Computed values

[r2SCAN on r2SCAN+rVV10 geometries] bare monoclinic HfO2(-111), surface O atom (bonded to H and 2 Hf; donating an H bond to S; 0.1 Å above the adsorbate-free surface's top heavy atom) beside reacted EtSH (split into C2H5S (on Hf) and H (on O)), coverage 0.76 per nm² (remark: other products may be lower): Bader atomic charge q(O) in the electronic ground state = -1.33 e, Bader charge on O in the core-hole state, including the charge of the hole = -0.83 e
[r²SCAN] InGaZnO4 (P2/m), Si on Ga's site next to Si on Ga's site, Ga and Zn ordered in rows, charge +2, atom: O with 1 Si at 1.66 Å, 1 Ga at 2.01 Å and 1 Zn at 2.12 Å, 1.7 Å from the defect: ground-state q_Bader(O) = -1.49 e, Δq_Bader(O) relative to the pristine bulk = -0.19 e
[r²SCAN] alpha-Al2O3, H–O complex (H_i–O_i), in the q = -1 charge state: atoms-in-molecules (AIM) charge of one oxygen atom 0.8 Å from the defect's center = -1.57 e, atoms-in-molecules (AIM) charge of one aluminum atom 1.4 Å from the defect's center = 2.50 e, atoms-in-molecules (AIM) charge of one oxygen atom 1.4 Å from the defect's center = -1.65 e, atoms-in-molecules (AIM) charge of one aluminum atom 1.7 Å from the defect's center = 2.52 e, atoms-in-molecules (AIM) charge of one oxygen atom 2.4 Å from the defect's center = -1.67 e, atoms-in-molecules (AIM) charge of one aluminum atom 2.4 Å from the defect's center = 2.51 e
[r2SCAN on r2SCAN+rVV10 geometries] clean (-111)-oriented monoclinic ZrO2 surface, surface O atom (bonded to 2 Zr, and to C of the adsorbate; 0.1 Å above the adsorbate-free surface's top heavy atom) beside intact adsorbed Mo(CO)6, adsorbate coverage of 0.75 per nm²: Bader atomic charge q(O) in the electronic ground state = -1.31 e, Bader charge on O in the core-hole state, including the charge of the hole = -0.79 e
[r2SCAN on r2SCAN+rVV10 geometries] amorphous SiO2 with 4.1 F per nm², O atom (in C4H12HfO4; bonded to C and Hf; one of 3 alike) of reacted Hf(OMe)4 (split into C3H9HfO3 (on O) and CH3O (on Si)), coverage 0.69 per nm² (remark: one small patch, and a learned potential made the glass; the surface is metastable, as it has a lower form; other products may be lower): Bader atomic charge q(O) in the electronic ground state = -1.22 e, Bader charge on O in the core-hole state, including the charge of the hole = -0.70 e, change in adsorbate Bader electron population from the ground state to the core-hole state (overestimates electron transfer) = 0.11, spread of the O 1s initial-state shifts across like atoms (highest minus lowest) = 0.29 eV
[r²SCAN] hexagonal La2O3 (#164), Sb substituting for La (SbLa), charge -2, on the O site with 4 La at 2.37 to 2.45 Å, atom: O with 5 La at 2.37 to 2.88 Å and 2 O at 2.89 to 3.00 Å, 3.0 Å from the defect: ground-state q_Bader(O) = -1.40 e, Δq_Bader(O) relative to the pristine bulk = 0.04 e
[r²SCAN] wurtzite ZnO, Bi substituting for Zn (BiZn), charge +3, atom: O with 3 Zn at 2.05 to 2.13 Å and 1 Bi at 2.06 Å, 2.1 Å from the defect: ground-state q_Bader(O) = -1.15 e
[r²SCAN] HfZrO4 (#7), vacancy–H complex (Va_O–H_i), polar orthorhombic polymorph, (001) planes occupied alternately by hafnium and zirconium, defect of net charge +1 at the oxygen position 2.04 to 2.14 Å from 2 Hf and 2.17 Å from 1 Zr (remark: the H fills the vacancy): average Bader charge of 2 O atoms 4.2 Å from the defect center = -1.33 e, atoms-in-molecules (AIM) charge of one oxygen atom 4.3 Å from the defect's center = -1.33 e
[r2SCAN on r2SCAN+rVV10 geometries] 4H-SiC(0001):OH (all top Si atoms singly terminated), surface O atom (bonded to H and Si, and to Hf of the adsorbate; donating an H bond to O; level with the adsorbate-free surface's top heavy atom; one of 3 alike) beside intact adsorbed HfI4, adsorbate coverage of 1.02 per nm² (remark: an idealized termination): Bader atomic charge q(O) in the electronic ground state = -1.48 e, Bader charge on O in the core-hole state, including the charge of the hole = -0.92 e, spread of the O 1s initial-state shifts across like atoms (highest minus lowest) = 0.16 eV
[r2SCAN on r2SCAN+rVV10 geometries] pristine RuAl (110) facet, O atom (bonded to C; one of 2 alike) of intact adsorbed Cr(CO)6, adsorbate coverage of 1.00 per nm² (remark: at best metastable, as a reacted form is lower): Bader atomic charge q(O) in the electronic ground state = -1.13 e
[r²SCAN] amorphous SiO2 capacitor with Mo(110) electrodes and 1.8 excess O atoms per nm², O atom (bonded to 2 Si at 1.62 to 1.66 Å with an angle of 123°; 3.6 Å into the amorphous SiO2 from the electrode's outer plane) in a stack (remark: one small model of the interface; the stack has a lower, rebuilt form): net atomic charge of O from Bader analysis of the ground state = -1.67 e, number of extra electrons on the core-ionised atom in bands within approximately 1 eV of the Fermi level = 0.00
[r²SCAN] Ti2N (#136), O at an interstitial site (O_i), lowest-energy site, O coordinated by 6 Ti and 2 N: net Bader charge of oxygen = -1.39 e, volume of the O atom's Bader basin = 9.6 Å³
[r2SCAN on r2SCAN+rVV10 geometries] Cl-terminated Si(100)-(2×1) (one Cl per dimer atom), O atom (in C3H6O2; bonded to C, and to Si of the surface) of reacted EtCOOH (inserted into a surface Si-Si bond), adsorbate coverage of 0.85 per nm² (remark: other products may be lower): Bader atomic charge q(O) in the electronic ground state = -1.39 e, Bader charge on O in the core-hole state, including the charge of the hole = -0.82 e, change in adsorbate Bader electron population from the ground state to the core-hole state (overestimates electron transfer) = 0.32
[r2SCAN on r2SCAN+rVV10 geometries] bare MgO(100), surface O atom (bonded to 5 Mg, and to Al of the adsorbate; 0.2 Å above the adsorbate-free surface's top heavy atom) beside intact adsorbed AlMe3, coverage 0.71 per nm²: Bader atomic charge q(O) in the electronic ground state = -1.72 e, Bader charge on O in the core-hole state, including the charge of the hole = -0.99 e
[r²SCAN] rutile TiO2, H–H complex (H_i–H_i), in the q = +2 charge state: atoms-in-molecules (AIM) charge of one oxygen atom 3.5 Å from the defect's center = -1.15 e, atoms-in-molecules (AIM) charge of one oxygen atom 3.6 Å from the defect's center = -1.20 e, atoms-in-molecules (AIM) charge of one oxygen atom 3.8 Å from the defect's center = -1.18 e, atoms-in-molecules (AIM) charge of one oxygen atom 5.0 Å from the defect's center = -1.15 e, atoms-in-molecules (AIM) charge of one oxygen atom 5.8 Å from the defect's center = -1.14 e